1. t-Hf0.5Zr0.5O2 (112) slab in vacuum (P42/nmc, 8 cation layers), orientation referred to a 3.6 Å × 3.6 Å × 5.2 Å cell, cation planes alternately Hf and Zr, peroxide formed by adding 3 O per 37 Å² to each face: r2SCAN+rVV10 (remark: not checked against measurements; it may have no barrier to the lower form; only metastable) distance between cation planes 1 and 2, counting from the side with the higher vacuum potential 1.768 Å, distance between cation planes 2 and 3, counting from the side with the higher vacuum potential 1.795 Å, distance between cation planes 3 and 4, counting from the side with the higher vacuum potential 1.877 Å, distance between cation planes 4 and 5, counting from the side with the higher vacuum potential 1.748 Å, distance between cation planes 5 and 6, counting from the side with the higher vacuum potential 1.856 Å, distance between cation planes 6 and 7, counting from the side with the higher vacuum potential 1.844 Å
2. free-standing (-111) slab of monoclinic (P21/c) HfO2 with 5 cation layers, biaxial strain ε = -3%, bare surfaces: r2SCAN+rVV10 (remark: not checked against measurements) distance between cation planes 1 and 2, counting inward from the surface (average of top and bottom faces) 3.231 Å, distance between cation planes 2 and 3, counting inward from the surface (average of top and bottom faces) 3.233 Å
3. free-standing (101) slab of polar orthorhombic (Pca21) ZrO2 with 8 cation layers, polar axis [001], coverage of 3 H2O per 37 Å² on each face, with 1 H⁺ per 37 Å² shifted from the positive face to the negative face: r2SCAN+rVV10 (remark: not checked against measurements) interlayer separation Δz between cation planes 1 and 2 (plane 1 at the positive polar surface) 1.654 Å, interlayer separation Δz between cation planes 2 and 3 (plane 1 at the positive polar surface) 1.913 Å, interlayer separation Δz between cation planes 3 and 4 (plane 1 at the positive polar surface) 1.791 Å, interlayer separation Δz between cation planes 4 and 5 (plane 1 at the positive polar surface) 1.838 Å, interlayer separation Δz between cation planes 5 and 6 (plane 1 at the positive polar surface) 1.821 Å, interlayer separation Δz between cation planes 6 and 7 (plane 1 at the positive polar surface) 1.840 Å